{"formula": "SrCa3Pb2Ti2O12", "sg": "P-4", "xc": "PBEsol+U", "remark": "doubtful: it includes the strain energy of another functional's geometry", "excess enthalpy over a mechanical mixture of I4/m Sr2PbTiO6 and I4/m Ca2PbTiO6 [meV atom⁻¹]": 2.021}
{"formula": "SrCaPbTiO6", "sg": "I-4", "xc": "RPBE", "remark": "doubtful: it includes the strain energy of another functional's geometry", "excess enthalpy over a mechanical mixture of I4/m Sr2PbTiO6 and I4/m Ca2PbTiO6 [meV atom⁻¹]": 0.406}